Computed values

| formula | system | functional | remark | result |
|---|---|---|---|---|
| In-Ga-Zn oxide (amorphous, 2:1:2 metal atomic ratio) | hydroxyl's O at an O vacancy holding two H (charge +2) | HSE06 on r²SCAN geometries | such values missed their lab check; a learned potential made the glass; some sites aren't minima in HSE06 | mean abs(C_Q) of ¹⁷O over 4 sites 4.42 MHz; unsigned ¹⁷O QCC (C_Q), min. over 4 sites 3.47 MHz; largest absolute ¹⁷O NQCC (C_Q) of 4 oxygen sites 5.09 MHz; site-to-site variation in the absolute ¹⁷O quadrupole coupling constant C_Q (1σ, 4 sites) 0.70 MHz |
| a-InGaZnO4 at a low density of 5.53 g/cm³ | O atom (of those within 4 Å) whose 1s level changes most at an O vacancy (charge +2) | HSE06 on r²SCAN geometries | such values missed their lab check; a learned potential made the glass; some sites include a lasting rearrangement of the glass | mean abs(C_Q) of ¹⁷O over 32 sites 4.41 MHz; unsigned ¹⁷O QCC (C_Q), min. over 32 sites 1.76 MHz; largest absolute ¹⁷O NQCC (C_Q) of 32 oxygen sites 7.17 MHz; site-to-site variation in the absolute ¹⁷O quadrupole coupling constant C_Q (1σ, 32 sites) 1.57 MHz; mean magnitude of the ¹⁷O quadrupolar coupling constant C_Q over the 5 sites coordinated by 2 In and 1 Ga 5.84 MHz; size of the quadrupole coupling C_Q of ¹⁷O (mean over the 3 sites where it's bonded to 2 In, 1 Ga and 1 Zn) 4.06 MHz |
| In-Ga-Zn oxide (amorphous, 2:1:3 metal atomic ratio) | O atom (of those within 4 Å) whose 1s level changes most at an O vacancy (charge 0) | LAK on r²SCAN geometries | such values missed their lab check; a learned potential made the glass; some sites may ionize in a larger cell; some sites include a lasting rearrangement of the glass | mean abs(C_Q) of ¹⁷O over 8 sites 3.51 MHz; unsigned ¹⁷O QCC (C_Q), min. over 8 sites 1.73 MHz; largest absolute ¹⁷O NQCC (C_Q) of 8 oxygen sites 4.89 MHz; site-to-site variation in the absolute ¹⁷O quadrupole coupling constant C_Q (1σ, 8 sites) 1.18 MHz |
| In-Ga-Zn oxide (amorphous, 1:3:2 metal atomic ratio) | O atom (of those within 4 Å) whose 1s level changes most at an O vacancy holding one H (charge +1) | LAK on r²SCAN geometries | such values missed their lab check; a learned potential made the glass | mean abs(C_Q) of ¹⁷O over 17 sites 3.80 MHz; unsigned ¹⁷O QCC (C_Q), min. over 17 sites 1.34 MHz; largest absolute ¹⁷O NQCC (C_Q) of 17 oxygen sites 6.04 MHz; site-to-site variation in the absolute ¹⁷O quadrupole coupling constant C_Q (1σ, 17 sites) 1.40 MHz; mean magnitude of the ¹⁷O quadrupolar coupling constant C_Q over the 5 sites coordinated by 2 Ga and 1 Zn 4.64 MHz; size of the quadrupole coupling C_Q of ¹⁷O (mean over the 3 sites where it's bonded to 3 Ga) 4.67 MHz |
| In-Ga-Zn oxide (amorphous, 10:1:1 metal atomic ratio) | O atom (of those within 4 Å) whose 1s level changes most at an O vacancy (charge +2) | r2SCAN meta-GGA | such values missed their lab check; a learned potential made the glass; some sites aren't minima in HSE06; some sites include a lasting rearrangement of the glass | mean abs(C_Q) of ¹⁷O over 16 sites 3.14 MHz; unsigned ¹⁷O QCC (C_Q), min. over 16 sites 1.39 MHz; largest absolute ¹⁷O NQCC (C_Q) of 16 oxygen sites 5.70 MHz; site-to-site variation in the absolute ¹⁷O quadrupole coupling constant C_Q (1σ, 16 sites) 1.11 MHz; mean magnitude of the ¹⁷O quadrupolar coupling constant C_Q over the 3 sites coordinated by 3 In and 1 Zn 2.86 MHz; size of the quadrupole coupling C_Q of ¹⁷O (mean over the 6 sites where it's bonded to 4 In) 2.54 MHz |
| amorphous In-Ga-Zn oxide (In:Ga:Zn = 1:3:6) | O atom (of those within 4 Å) whose 1s level changes most at interstitial H (charge -1) | LAK on r²SCAN geometries | such values missed their lab check; a learned potential made the glass; some sites include a lasting rearrangement of the glass; most sites probably have a lower form | mean magnitude of the ¹⁷O quadrupolar coupling constant C_Q over the 3 sites coordinated by 1 Ga and 3 Zn 2.55 MHz |